Computed values

a-Ga2O3, O atom (bonded to 3 Ga; 3.80 Å from the defect) at an O vacancy (charge +2; the missing O was bonded to 3 Ga; nearest metals Ga at 2.0 Å, Ga at 2.2 Å, Ga at 2.6 Å, Ga at 3.1 Å and Ga at 3.4 Å) | LAK on r2SCAN geometries (remark: such values missed their lab check; a learned potential made the glass) | ¹⁷O NMR quadrupolar coupling parameter C_Q: 5.36 MHz
amorphous multicomponent oxide with In, Ga and Zn cations in a mole ratio of 1:4:1, O atom (bonded to 2 Ga and 1 Zn; 3.57 Å from the defect) at an O vacancy (charge +2; the missing O was bonded to 1 In, 2 Ga and 1 Zn; nearest metals Ga at 1.9 Å, Zn at 2.2 Å, In at 2.3 Å, Ga at 2.4 Å and Ga at 3.5 Å) | r²SCAN (remark: such values missed their lab check; a learned potential made the glass; includes a lasting rearrangement of the glass) | ¹⁷O NMR quadrupolar coupling parameter C_Q: 3.89 MHz | asymmetry parameter η of the electric field gradient tensor: 0.83
amorphous multicomponent oxide with In, Ga and Zn cations in a mole ratio of 3:2:1, O atom (bonded to 1 In, 1 Ga and 1 Zn; 1.77 Å from the defect) at interstitial H (charge +1; as a hydroxyl; nearest metals Ga at 2.5 Å, In at 2.7 Å, Zn at 2.8 Å, Ga at 3.1 Å and In at 3.1 Å) | r²SCAN (remark: such values missed their lab check; a learned potential made the glass; includes a lasting rearrangement of the glass) | ¹⁷O NMR quadrupolar coupling parameter C_Q: 3.84 MHz | asymmetry parameter η of the electric field gradient tensor: 0.22
amorphous In-Ga oxide (In:Ga = 1:5), O atom (bonded to 3 Ga at 1.82 to 1.89 Å) (the lower in coupling of 2 such), defect-free, quenched sample 8 | HSE06 on r2SCAN geometries (remark: such values missed their lab check; a learned potential made the glass) | ¹⁷O NMR quadrupolar coupling parameter C_Q: 5.05 MHz
amorphous In-Ga-Zn oxide (In:Ga:Zn = 1:1:2), O atom (of a hydroxyl; neighbours Zn at 1.96 Å (which has 4 O), Zn at 2.00 Å (5 O), In at 2.29 Å (6 O); H at 1.020 Å; 1.02 Å from the defect) at interstitial H (charge +1; as a hydroxyl; nearest metals Zn at 2.4 Å, Zn at 2.4 Å, Zn at 2.5 Å, In at 2.7 Å and Zn at 2.8 Å) | HSE06 on r2SCAN geometries (remark: such values missed their lab check; a learned potential made the glass; includes a lasting rearrangement of the glass) | ¹⁷O NMR quadrupolar coupling parameter C_Q: -3.40 MHz | asymmetry parameter η of the electric field gradient tensor: 0.76
amorphous InGaO_x (In/Ga = 1/2), O atom (bonded to 2 In and 1 Ga; 3.34 Å from the defect) at an O vacancy (charge 0; the missing O was bonded to 3 Ga; nearest metals Ga at 1.5 Å, Ga at 1.6 Å, Ga at 2.6 Å, In at 3.1 Å and Ga at 3.4 Å) | HSE06 on r2SCAN geometries (remark: such values missed their lab check; a learned potential made the glass) | ¹⁷O NMR quadrupolar coupling parameter C_Q: 5.21 MHz
amorphous InZnO_x (In/Zn = 1/5), O atom (bonded to 4 Zn at 1.88 to 2.13 Å), defect-free, quenched sample 4 | HSE06 on r2SCAN geometries (remark: such values missed their lab check; a learned potential made the glass) | ¹⁷O NMR quadrupolar coupling parameter C_Q: 3.68 MHz
amorphous GaZnO_x (Ga/Zn = 5/1), O atom (bonded to 2 Ga and 1 Zn; 3.94 Å from the defect) at interstitial H (charge -1; as a hydroxyl; nearest metals Ga at 2.4 Å, Ga at 2.5 Å, Ga at 2.5 Å, Ga at 2.7 Å and Ga at 2.9 Å) | LAK on r2SCAN geometries (remark: such values missed their lab check; a learned potential made the glass; metals trap two of the electrons; includes a lasting rearrangement of the glass) | ¹⁷O NMR quadrupolar coupling parameter C_Q: 4.62 MHz